First-principles data

LiHfRhGe [F-43m] by DFT-PBEsol => lattice parameter a 6.166 Å, density ρ 10.23 g/cm3, nearest-neighbor distance averaged over all atoms 2.670 Å
cubic PtO2 [Pa-3], (111) plane strained biaxially by -1.2% by DFT-PBEsol => elastic strain energy 5.229 meV/atom, direction-averaged in-plane stress σip (positive for tension) -6.798 GPa
tetragonal Fe4Ni3 [I4/mmm], -2.4% uniaxial deformation along [001] by DFT-r2SCAN => electronic density of states near the Fermi level (within about 0.2 eV) 0.811 states/eV per atom, spin polarisation of the electronic states near the Fermi level -67.94 %, max. atomic spin moment ms 2.867 μB, elastic strain energy 3.666 meV/atom, axial stress under uniaxial loading (tensile positive) -3.929 GPa
Tc3Si2Te6 [P-31c] by PET-OMat-S (machine-learned potential) => lowest zone-centre optic mode frequency (negative when imaginary) -82.52 cm-1
monoclinic H3CdSCl3 [Pm] by DFT (LDA) (remark: doubtful: it relaxed to a cell whose proportions differ from the given one's by over 8%) => ΔHf -0.8 eV/atom
monoclinic C7H7NO2S4 [P21/c] by r2SCAN+rVV10 (remark: doubtful) => directionally averaged hole effective mass (harmonic mean) 4.494 m0
rhombohedral SrIn2SnO6 [R-3], (0001) plane strained biaxially by -0.5% by DFT-HSE06 => calculated minimum direct band gap 4.006 eV, elastic strain energy 0.857 meV/atom, direction-averaged in-plane stress σip (positive for tension) -1.572 GPa
C16H6S6 [C2/c], at 6 GPa by optB88-vdW => directionally averaged hole effective mass (harmonic mean) 0.860 m0